First-principles data

Calculations on the reaction O-H* + Hf(NMe2)4 → O-Hf(NMe2)3* + HNMe2 (Hf(NMe2)4 = tetrakis(dimethylamido)hafnium) at a full inhibitor layer of hexanethiol (bound by HexSH + OH* → C6H13S* + H2O; 4.2 per nm²), less one molecule per cell, on amorphous HfO2 with 6.7 OH per nm² (1.19 nm² cell, gas at 10 Pa) with transition-state theory on r²SCAN+rVV10 (remark: not checked against measurements; from a constrained structure, not a true saddle; one patch of a glass that a learned potential made; the separated products may be too high; the top may be a constrained point on the way into the layer; with estimated vibrations) yield a log10 of the net rate per site in s⁻¹, ignoring competing reactions (150 °C) of -15.3, a log10 of the net rate per site in s⁻¹, ignoring competing reactions (250 °C) of -13.5 and a log10 of the net rate per site in s⁻¹, ignoring competing reactions (350 °C) of -12.2. Calculations on the reaction [C6H5O3P]H* + MoCl5 → [C6H5O3P]MoCl4* + HCl at a full inhibitor layer of phenylphosphonic acid (bound by PhPO3H2 → PC6H6O3* + ½ H2; 4.5 per nm²), less one molecule per cell, on clean TiN(100) (1.78 nm² supercell, gas pressure 10 Pa) with transition-state theory on optB88-vdW//r²SCAN+rVV10 (remark: not checked against measurements; an unconfirmed saddle; each molecule is taken to wait as the bound ion; the adsorbed precursor is ionized, so this holds only at about one per cell; with estimated vibrations) yield a log10 of the net rate per site in s⁻¹, ignoring competing reactions (250 °C) of -9.8, a log10 of the net rate per site in s⁻¹, ignoring competing reactions (400 °C) of -5.3 and a log10 of the net rate per site in s⁻¹, ignoring competing reactions (550 °C) of -4.0. With transition-state theory on optB88-vdW//r²SCAN+rVV10, we obtain for the reaction O-H* + AlHMe2 → O-AlHMe* + CH4 (AlHMe2 = hydridodimethylaluminium) at a full inhibitor layer of (dimethylamino)trimethylsilane (bound by SiMe3(NMe2) + H* → SiC3H9* + C2H7N; 0.7 per nm²) on amorphous SiO<sub>2</sub> with a methylated surface, used as a model of SiOCH, having 2.8 Si-CH<sub>3</sub> and 1.4 OH per square nanometer (1.45 nm² supercell, gas pressure 10 Pa) (remark: not checked against measurements; one patch of a glass that a learned potential made; the slab may have a lower form; with estimated vibrations) a log10 of the rate constant of the reaction from the adsorbed state in s⁻¹ (250 °C) of -0.8.